First-principles data

amorphous GaF₃, top Ga atom (originally bonded to 5 F) carrying 2 Me2amd (the surface has 2 F fewer; Me2amd = N,N'-dimethylacetamidinate), simulation cell with a 1.39 nm² cross-section parallel to the surface by r²SCAN+rVV10 (remark: one site of one small amorphous model) => Bader charge on Ga 1.93 e, combined Bader charge of the ligands -0.81 e, Ga atom outward displacement 0.60 Å, shortest Ga–surface bond length 1.94 Å, number of unbroken bonds between the Ga atom and the surface 2